Computed values

We ran DFT-r2SCAN on regular network O atom close to the interface of amorphous Al<sub>2</sub>O<sub>3</sub> on amorphous InGaZn<sub>4</sub>O<sub>7</sub> (2.6 Å into the amorphous InGaZn4O7 from interface 2, total charge +1, reaction: O-H → H on another O, sought towards the channel's middle) (remark: one path at one site in one model; only H's modes are counted, with one too many at the saddle; not checked against measurements) and found that its zero-point correction to the forward barrier (with hydrogen) is 0.009 eV, its zero-point correction to the forward barrier (with deuterium) is 0.006 eV, its zero-point correction to the reverse barrier (with hydrogen) is 0.004 eV, its zero-point correction to the reverse barrier (with deuterium) is 0.003 eV, its zero-point correction to the reaction energy (with hydrogen) is 0.005 eV and its zero-point correction to the reaction energy (with deuterium) is 0.004 eV.